Computed values

orthorhombic W₅Nb₂Ta₂ [Immm, orthorhombic] | DFT (r2SCAN) | ρ_calc: 16.21 g/cc | ⟨d_NN⟩: 2.758 Å | a-axis length: 3.211 Å | unit cell dimension b: 9.671 Å | unit-cell parameter c: 9.676 Å | average distance from Nb to its 14 nearest neighbors: 2.987 Å
cubic AlNi₂Mg [Fm3̄m, cubic] | PET-OMat-S (machine-learned potential) | volume: 12.8 Å3/atom
Zr2VS4Te2, sheet | DFT (r2SCAN) | electronic density of states near the Fermi level (within about 0.4 eV): 0.333 states/eV per atom | spin polarization P close to the Fermi level: 63.73 % | maximum local spin moment: 1.530 Bohr magnetons
rhombohedral Al₄In₄PAs₇ [R3m, rhombohedral], neutral vacancy on the arsenic sublattice (site 5 of 7), supercell of 48 atoms | DFT (PBEsol) (remark: doubtful: the moment doesn't fit the electron count, so bands are partly filled on this k-mesh) | theoretical electronic gap between occupied and empty levels: 0.000 eV
monoclinic VW₃S₅Se₃ [Pm, monoclinic], neutral vacancy on the selenium sublattice (site 1 of 3), 24-atom cell, chemical potentials of the pure elements | PET-OMAD-S (machine-learned potential) (remark: doubtful: it includes the strain energy of another functional's geometry) | ΔE_f: 3.11 eV
tetragonal Ga₂ZnCuRh₄ [P4/mmm, tetragonal], lead-for-gallium substitution (site 2 of 2), 1/8 substitution | DFT (r2SCAN) | substitutional energy: 1.80 eV
orthorhombic Bi₂CaO₄ [Fdd2, orthorhombic], (010)-oriented surface, 8.9 Å thick film | MACE-MPA-0 (machine-learned potential) | E_surf: 0.50 J/m^2
cubic InAgNi₄ [F4̄3m, cubic], cobalt-for-nickel substitution, 1/16 substitution | DFT (PBEsol) | a-axis length: 6.758 Å | doped-site bond distance d_avg, averaged over the 6 nearest neighbours: 2.368 Å
hexagonal PtLaAs [P6₃/mmc, hexagonal], aluminum-for-arsenic substitution, 1/12 substitution | HSEsol | electronic density of states near the Fermi level (within about 0.4 eV): 0.232 states/eV per atom
triclinic Zr₄CN₃ [P1̄, triclinic], phosphorus-for-carbon substitution, 1/4 substitution | DFT (PBEsol) | substitutional energy: 1.12 eV
BeLa3LuS7 [P63], Sb substituting for S (site 1 of 3), 1 in 14 | DFT (r2SCAN) | substitutional energy: 3.93 eV
rhombohedral Al₅Mo [R3̄c, rhombohedral], zinc-for-molybdenum substitution, dopant: Zn, 12.5% | r2SCAN+SOC | electronic density of states near the Fermi level (within about 0.4 eV): 0.302 states/eV per atom